{"formula": "cotunnite-type CaF2", "case": "Ga_Ca, substituted fraction x = 1/8", "xc": "r²SCAN-L", "total spin moment per cell [μB]": 1, "maximum local spin moment [μB]": 0.491}
{"formula": "monoclinic Ca2Ti3O8", "sg": "#12", "case": "Sc_Ca, substituted fraction x = 1/8", "xc": "r²SCAN+D3(BJ)-ATM", "remark": "doubtful", "total spin moment per cell [μB]": 0.369, "maximum local spin moment [μB]": 0.029}
{"formula": "monoclinic AgCuIn2Se2Te2", "sg": "#5", "case": "Bi_Te, substituted fraction x = 1/8", "xc": "GGA-PBEsol", "remark": "doubtful", "total spin moment per cell [μB]": 0.495, "maximum local spin moment [μB]": 0.081}
{"formula": "hexagonal TaNbC2", "sg": "#187", "case": "Cr_Nb, substituted fraction x = 1/8", "xc": "HSE", "remark": "doubtful", "total spin moment per cell [μB]": 3.632}